r²SCAN gives Ag6CdAl (P4/mmm, tetragonal) a density of states within about 0.2 eV of the Fermi level of 0.293 states/eV per atom.
HSE06 gives PdNiGe2 (P4mm) (on the lattice of PdNiSi2) a density of states within about 0.2 eV of the Fermi level of 0.199 states/eV per atom and a mean Fermi velocity of 9.524 10⁵ m/s.
r²SCAN predicts that WCo2 (C2/m, monoclinic) (at 12 GPa) has a density of states within about 0.2 eV of the Fermi level of 0.967 states/eV per atom.
HSEsol predicts that FeNi2Ga (P4/mmm, tetragonal) (at 2.5 GPa) has a density of states within about 0.2 eV of the Fermi level of 0.234 states/eV per atom, a spin polarisation near the Fermi level of 7.91 % and a largest spin moment on one atom of 3.186 μB.
GGA-PBEsol predicts that WPt6Ga (P4/mmm, tetragonal) has a density of states within about 0.2 eV of the Fermi level of 0.690 states/eV per atom, a shear modulus (Hill average) of 91.79 GPa, a Young's modulus (Hill average) of 247.3 GPa, an elastic constant C11 of 373.1 GPa, an elastic constant C12 of 232.1 GPa and an elastic constant C13 of 214.2 GPa.
TM predicts that TaCu3 (P-6m2) has a density of states within about 0.2 eV of the Fermi level of 0.519 states/eV per atom and a mean Fermi velocity of 5.180 10⁵ m/s.
optPBE-vdW predicts that HfTe (P4/nmm, tetragonal) (+1.2% biaxial strain in the (001) plane) has a density of states within about 0.2 eV of the Fermi level of 0.675 states/eV per atom, a mean Fermi velocity of 2.949 10⁵ m/s, an energy relative to the unstrained cell of 4.291 meV/atom and a mean in-plane stress, positive in tension of 2.291 GPa.
GGA-PBEsol gives Ni2In3 (P-3m1, trigonal) (+1.5% uniaxial strain along [11-20], other dimensions held) a density of states within about 0.2 eV of the Fermi level of 0.343 states/eV per atom, an energy relative to the unstrained cell of 1.946 meV/atom and a uniaxial stress, positive in tension of 2.421 GPa.
optB88-vdW predicts that TiVGe4 (F222, orthorhombic) (+2.4% biaxial strain in the (001) plane) has a density of states within about 0.2 eV of the Fermi level of 0.487 states/eV per atom.
LDA gives HfFe4Ag (F-43m, cubic) a density of states within about 0.2 eV of the Fermi level of 0.969 states/eV per atom, a spin polarisation near the Fermi level of -3.55 % and a largest spin moment on one atom of 1.416 μB.
r²SCAN gives MoCo5 (Cmmm, orthorhombic) (+1.5% biaxial strain in the (100) plane) a density of states within about 0.2 eV of the Fermi level of 0.946 states/eV per atom, a spin polarisation near the Fermi level of -34.89 %, a largest spin moment on one atom of 1.721 μB, an energy relative to the unstrained cell of 3.382 meV/atom and a mean in-plane stress, positive in tension of 2.921 GPa.
vdW-DF2 predicts that sudovikovite (PtSe2) (+1.8% shear strain between [1-100] and [11-20]) has a density of states within about 0.2 eV of the Fermi level of 0.086 states/eV per atom, an energy relative to the unstrained cell of 1.034 meV/atom and a shear stress of 0.703 GPa.
HSE06 gives RhCu2Al4 (Cmmm, orthorhombic) (+2% biaxial strain in the (001) plane) a density of states within about 0.2 eV of the Fermi level of 0.190 states/eV per atom.
LAK gives antifluorite Be2Si a density of states within about 0.2 eV of the Fermi level of 0.113 states/eV per atom.
BEEF-vdW gives Nb3Au (Pm-3n, cubic) (-3.6% biaxial strain in the (001) plane, other dimensions held) a density of states within about 0.2 eV of the Fermi level of 1.367 states/eV per atom, an energy relative to the unstrained cell of 71.99 meV/atom and a mean in-plane stress, positive in tension of -19.03 GPa.
HSE06 predicts that Y2As (P4/nmm) has a density of states within about 0.2 eV of the Fermi level of 0.564 states/eV per atom, a shear modulus (Hill average) of 50.78 GPa, a Young's modulus (Hill average) of 123.4 GPa, an elastic constant C11 of 125.4 GPa, an elastic constant C12 of 43.01 GPa and an elastic constant C13 of 33.60 GPa.
r²SCAN predicts that La2Ir3CuGa4 (P-4m2, tetragonal) (+2% biaxial strain in the (110) plane, other dimensions held) has a density of states within about 0.2 eV of the Fermi level of 0.687 states/eV per atom, an energy relative to the unstrained cell of 12.17 meV/atom and a mean in-plane stress, positive in tension of 4.937 GPa.
LDA (VWN) gives Mg2PdH4 (I4/mmm, tetragonal) a density of states within about 0.2 eV of the Fermi level of 0.123 states/eV per atom.
HSE06 predicts that Cr4CoNiB4 (Pmmm, orthorhombic) has a density of states within about 0.2 eV of the Fermi level of 0.340 states/eV per atom.
r²SCAN+rVV10 predicts that Co2HfSi2 (I4/mmm) has a density of states within about 0.2 eV of the Fermi level of 0.436 states/eV per atom.
r²SCAN gives Rh5Fe (P4/mmm, tetragonal) (at 10 GPa) (remark: not the ground state) a density of states within about 0.2 eV of the Fermi level of 1.145 states/eV per atom, a spin polarisation near the Fermi level of -0.17 % and a largest spin moment on one atom of 2.939 μB.
HSEsol predicts that Nb6C (P-31m) (on the lattice of Zr6C) has a density of states within about 0.2 eV of the Fermi level of 0.905 states/eV per atom.
HSE06 gives ScTe2 (Immm, orthorhombic) a density of states within about 0.2 eV of the Fermi level of 0.229 states/eV per atom.
LDA predicts that MgRh4CoGa2 (P4/mmm, tetragonal) (+1.2% shear strain between [001] and [110]) has a density of states within about 0.2 eV of the Fermi level of 0.806 states/eV per atom, a spin polarisation near the Fermi level of -53.63 %, a largest spin moment on one atom of 1.923 μB, an energy relative to the unstrained cell of 0.712 meV/atom and a shear stress of 1.461 GPa.